{"formula": "Li2TaNbO6", "sg": "C2", "case": "+1% uniaxial strain along [001]", "xc": "PW91", "mean electron effective mass [electron masses]": 2.12}